At the DFT-r2SCAN level, C on Ga's site with added H near the interface of Al2O3 on GaN(0001) (1.3 Å into the GaN from interface 1, the Ga face, (0001), of GaN against Al2O3) (remark: one site in one model; not checked against measurements) shows an energy gained by moving H from an interstitial site 5.1 Å into GaN to the bound site, EF at the conduction-band edge of GaN of 3.59 eV.